According to BEEF-vdW, the LaPd6Te2(100) surface (I4mm, No. 107) (4.1 Å film) (remark: doubtful: it includes the strain energy of another functional's geometry) has a surface formation energy of 0.85 J/m^2.
At the optB86b-vdW level, the LaIr2Ga2(100) surface (P4/nmm, No. 129) (8.5 Å film) (remark: doubtful: it includes the strain energy of another functional's geometry) shows a surface formation energy of 1.58 J/m^2.
According to r2SCAN, the Mg2AuAg(110) surface (Fm-3m, No. 225) (13.8 Å film) has a surface formation energy of 0.96 J/m^2.
According to HSE06, the (110) surface of Co4AgAl5 (P4/mmm) (8.0 Å film) (remark: doubtful: it includes the strain energy of another functional's geometry) has a surface formation energy of 2.13 J/m^2.
According to r2SCAN, the SnTe3(100) surface (P4/nmm, No. 129) (8.8 Å film) has a surface formation energy of 0.19 J/m^2.
According to PBEsol, the (110) surface of Ti2CrCo (Fm-3m) (8.4 Å film) has a surface formation energy of 2.55 J/m^2.
According to MACE-MPA-0 (machine-learned potential), the (11-20) surface of Cr4AuGaC2 (P-6m2) (4.3 Å film) has a surface formation energy of 2.12 J/m^2.
According to r2SCAN, the UCuC2(100) surface (P4/nmm, No. 129) (3.5 Å film) (remark: doubtful: it includes the strain energy of another functional's geometry) has a surface formation energy of 2.02 J/m^2.
According to MACE-MPA-0 (machine-learned potential), the (0001) surface of RhCo3 (P63/mmc) (6.1 Å film) has a surface formation energy of 2.02 J/m^2.
According to MACE-MPA-0 (machine-learned potential), the PbSnS2(010) surface (C2/m, No. 12) (12.3 Å film) (remark: doubtful: the cells may differ in a second way, such as a distortion that only some of them made, so their differences needn't come from the stated change) has a surface formation energy of 0.15 J/m^2.
According to MACE-MPA-0 (machine-learned potential), the ordered Sc2CS0.5Se0.5(11-20) surface (P-6m2, No. 187) (5.2 Å film) has a surface formation energy of 1.59 J/m^2.
According to HSE06, the LaNiGe2(001) surface (Cmcm, No. 63) (4.2 Å film) (remark: doubtful: it includes the strain energy of another functional's geometry) has a surface formation energy of 1.22 J/m^2.